A Zn atom (with a share of the trapped electrons; neighbours O at 1.98, 2.00 and 2.18 Å; nearest metal Zn at 2.46 Å; 1.67 Å from the defect) at an O vacancy (charge 0; the missing O was bonded to 4 Zn; nearest metals Zn at 1.7 Å, Zn at 1.7 Å, Zn at 1.8 Å, Zn at 2.4 Å and Zn at 3.2 Å) in amorphous In-Zn oxide (In:Zn = 1:5) was studied in r2SCAN (remark: such values missed their lab check; a learned potential made the glass), where its ⁶⁷Zn quadrupolar coupling constant C_Q equals 19.3 MHz and its EFG tensor asymmetry equals 0.42.
Within r2SCAN, a Zn atom (bonded to 4 O; to 5 O without the defect; 3.87 Å from the defect) at an O vacancy holding one H (charge -1; as H on metal; the missing O was bonded to 4 Zn; nearest metals Zn at 1.7 Å, Zn at 1.8 Å, Zn at 2.3 Å, Zn at 3.2 Å and Zn at 3.4 Å) in amorphous oxide of In and Zn in the atomic ratio 1:2 (remark: such values missed their lab check; a learned potential made the glass; it may ionize in a larger cell; metals trap two of the electrons, and in HSE06 such forms are almost never as stable as charge +1; includes a lasting rearrangement of the glass; the sign means little, as η is near 1) is found to have a ⁶⁷Zn quadrupolar coupling constant C_Q of 10.5 MHz and an EFG tensor asymmetry of 0.97.
A Zn atom (bonded to 5 O; 3.65 Å from the defect) at interstitial H (charge -1; as a hydroxyl; nearest metals Zn at 2.2 Å, Zn at 2.4 Å, In at 2.5 Å, Zn at 2.7 Å and In at 2.7 Å) in amorphous In-Ga-Zn oxide (In:Ga:Zn = 5:1:6) was studied in r2SCAN (remark: such values missed their lab check; a learned potential made the glass; it may ionize in a larger cell; metals trap two of the electrons, and in HSE06 such forms are almost never as stable as charge +1), where its ⁶⁷Zn quadrupolar coupling constant C_Q equals 25.2 MHz and its EFG tensor asymmetry equals 0.38.
Within HSE06 on r²SCAN geometries, a Zn atom (bonded to 4 O; 3.05 Å from the defect) at an O vacancy (charge +2; the missing O was bonded to 3 In; nearest metals In at 2.4 Å, In at 2.5 Å, In at 3.0 Å, Zn at 3.1 Å and In at 3.2 Å) in amorphous indium gallium zinc oxide with an atomic ratio of In:Ga:Zn = 3:1:1 (remark: such values missed their lab check; a learned potential made the glass) is found to have a ⁶⁷Zn quadrupolar coupling constant C_Q of -28.2 MHz.
Within HSE06 on r²SCAN geometries, a Zn atom (bonded to 3 O; to 4 O without the defect; 1.89 Å from the defect) at an O vacancy (charge 0; the missing O was bonded to 1 Ga and 3 Zn; nearest metals Zn at 1.6 Å, Zn at 1.6 Å, Zn at 1.9 Å, Ga at 2.2 Å and Ga at 3.2 Å) in amorphous oxide of Ga and Zn in the atomic ratio 1:1 (remark: such values missed their lab check; a learned potential made the glass) is found to have a ⁶⁷Zn quadrupolar coupling constant C_Q of 7.1 MHz.
A Zn atom (bonded to 4 O; 3.63 Å from the defect) at an O vacancy (charge +2; the missing O was bonded to 1 In and 2 Zn; nearest metals Zn at 2.2 Å, In at 2.2 Å, Zn at 2.2 Å, Zn at 2.5 Å and Zn at 2.8 Å) in amorphous In-Zn oxide (In:Zn = 1:3) was studied in LAK on r²SCAN geometries (remark: such values missed their lab check; a learned potential made the glass; the sign means little, as η is near 1), where its ⁶⁷Zn quadrupolar coupling constant C_Q equals 16.3 MHz.
A Zn atom (bonded to 4 O at 1.90 to 1.99 Å) in amorphous indium gallium zinc oxide with an atomic ratio of In:Ga:Zn = 5:1:3 (defect-free, melt-quenched sample 6) was studied in HSE06 on r²SCAN geometries (remark: such values missed their lab check; a learned potential made the glass), where its ⁶⁷Zn quadrupolar coupling constant C_Q equals -16.6 MHz.
Within r2SCAN, a Zn atom (bonded to 4 O; 2.51 Å from the defect) at interstitial H (charge -1; as H on metal; nearest metals Zn at 1.7 Å, Zn at 2.0 Å, Zn at 2.4 Å, Zn at 2.5 Å and Zn at 2.9 Å) in amorphous oxide of Ga and Zn in the atomic ratio 1:5 (remark: such values missed their lab check; a learned potential made the glass; usually not the lowest form at this charge) is found to have a ⁶⁷Zn quadrupolar coupling constant C_Q of -21.4 MHz and an EFG tensor asymmetry of 0.86.